Simulation summary

Compound & Space group & Case & Method & Remark & Result \\
\hline
bare W(110) & - & C atom (in CH3; bonded to 3 H, and to 3 W of the surface; one of 3 alike) of the adsorbed product of the step AlMe* → Al* + Me* (earlier: AlMe3 monomer dissociates at its bond to Me, then the fragment gives Me to the face), coverage 0.88 per nm² & RPBE ΔSCF on r²SCAN+rVV10 geometries & not checked against measurements; the product may have lower forms & vacuum-referenced C 1s BE shift (adsorbate-free substrate's work function added) from the vapor-phase AlMe3 value for C with bonds to 3 H and Al -0.27 eV \\
alpha-quartz SiO2 & P3221 & Al on Si's site next to As on Si's site, net spin 0 μB at charge 0 and 1 μB at charge -1 & DFT (r2SCAN) & one charge is never the lowest (negative U) & mass-weighted atomic displacement between the relaxed 0 and -1 charge states 4.85 amu^½ Å; maximum displacement of any atom between the q = 0 and q = -1 geometries 0.58 Å \\
intermediate species in the vapor-phase oxidative addition CoCl$_2$ + N$_2$H$_4$ → Co(NH$_2$)$_2$Cl$_2$ & - & quartet, with both the old and the new bonds & PW6B95-D3(BJ)//ωB97X-D3(BJ) & not checked against measurements & ΔH(298 K) relative to separated reactants -115.7 kJ mol⁻¹ \\
freestanding 2H-WSe$_2$ (monolayer, 2% biaxial tensile strain) with one adsorbed F atom & - & - & r²SCAN+rVV10 + SOC & such values missed their lab check & (+1/0) level relative to the valence band maximum -0.14 eV; (+1/0) level's depth below the conduction band minimum 1.31 eV; CTL (+1/0) w.r.t. vacuum -5.31 eV; (0/-1) level relative to the valence band maximum 0.38 eV; (0/-1) level's depth below the conduction band minimum 0.79 eV; CTL (0/-1) w.r.t. vacuum -4.79 eV \\
amorphous In-Ga-Zn oxide (In:Ga:Zn = 1:4:1) & - & O atom (bonded to 2 In, 1 Ga and 1 Zn at 1.91 to 2.24 Å), defect-free, quenched sample 7 & r²SCAN with semicore states & such values missed their lab check; a learned potential made the glass & ¹⁷O quadrupolar coupling constant C_Q -2.33 MHz \\
adsorbed O atom on the Si-terminated Mo$_3$Si(110) surface precovered with 11.1 C atoms/nm² & - & cell cross-section 1.35 nm^2 & r²SCAN+rVV10//rev-vdW-DF2 & the same calculation in rev-vdW-DF2 missed its lab check on clean surfaces; the surface itself rearranges; the layer rearranges into a lower form than its reference; may include a further rebuilding of the surface & ΔE$_f$ [H$_2$O(g)/H$_2$(g) reference] -1.02 eV; adsorption energy relative to that on the clean surface (positive = destabilized) -0.42 eV \\
ZrO$_2$/SiO$_2$ gate stack on Si(001) & - & Si atom (bonded to 1 O at 1.70 Å and 2 Si at 2.42 to 2.43 Å; 0.0 Å from the defect's centre; 0.1 Å into the Si from the Si/SiO2 interface at the channel's lower face) at a Si dangling bond (backed by two Si and one O) (charge -1; 0.1 Å into the Si from the Si/SiO2 interface at the channel's lower face) in a stack & PBEsol ΔSCF on HSE06 geometries & atoms' shifts narrowly missed their lab check; one small model of the interface; the frozen core made Si's shifts 12% too large in test molecules & ΔE$_B$(Si 2p) referenced to the mean E$_B$ inside the Si without the defect -0.41 eV; initial-state (IS) core-level shift ΔE$_{IS}$ of Si 2p, with the mean binding energy inside the defect-free silicon taken as zero -0.70 eV; final-state relaxation part of the Si 2p chemical shift vs. the average line inside defect-free silicon 0.29 eV \\
clean m-ZrO$_2$($\bar{1}$11) & - & C atom (bonded to 3 H and N; C-N 1.47 Å; one of 9 alike) of intact adsorbed Ta(NMe2)5, surface coverage 0.75 nm⁻² & HSE06 ΔSCF on r²SCAN+rVV10 geometries & not checked against measurements; partly dissociated, with a bond stretched by over 18% & core-level C 1s binding-energy shift relative to C bonded to 3 H and N in gaseous Ta(NMe2)5 -0.33 eV \\
lone Pb ad-atom on Ta(110) & - & - & RPBE & the same calculation in r2SCAN+rVV10 missed its lab check on metal adatoms & adsorption energy relative to the free atom (negative = bound) -3.366 eV \\
the gas-phase protolysis WBr2F3 + HF → WBrF4 + HBr & - & - & transition-state theory with Eckart tunneling on PW6B95-D3(BJ)//ωB97X-D3(BJ) & the same calculation in ωB97M-V missed its lab check on rates; overstated, as the saddle lies below the reactants; strong spin-orbit coupling is left out & log10 of the high-pressure-limit rate constant (cm³ molecule⁻¹ s⁻¹) at 100 °C -12.5; log10 of the high-pressure-limit rate constant (cm³ molecule⁻¹ s⁻¹) at 200 °C -12.8; log10 of the high-pressure-limit rate constant (cm³ molecule⁻¹ s⁻¹) at 300 °C -12.9; log10 of the high-pressure-limit rate constant (cm³ molecule⁻¹ s⁻¹) at 400 °C -12.9 \\
amorphous In-Zn oxide (In:Zn = 1:3) & - & O atom (of a hydroxyl; neighbours Zn at 2.01 Å (which has 4 O), Zn at 2.01 Å (5 O), Zn at 2.04 Å (4 O); H at 0.971 Å; 0.97 Å from the defect) at interstitial H (charge +1; as a hydroxyl; nearest metals Zn at 2.2 Å, Zn at 2.3 Å, Zn at 2.5 Å, Zn at 2.7 Å and Zn at 2.7 Å) & r²SCAN ΔSCF & a learned potential made the glass; without the cell's charged background, about 0.2 eV higher per unit of positive charge & O 1s core-level binding energy shift relative to the O average in the defect-free film 1.73 eV \\
surface reaction Hf(CH$_2$)* ⟶ Hf* + CH$_2$* over Si-terminated HfSi (210) in the b < c < a axis setting & - & - & harmonic transition-state theory on optB88-vdW//rev-vdW-DF2 & the same calculation in rev-vdW-DF2 missed its lab check on barriers & log10 of the rate constant of the forward reaction in s⁻¹ at 200 °C 1.8; log10 of the rate constant of the forward reaction in s⁻¹ at 300 °C 3.6; log10 of the rate constant of the forward reaction in s⁻¹ at 400 °C 4.8; base-10 logarithm of the per-site reverse rate constant in s⁻¹ at 300 °C and unit coverages 8.0 \\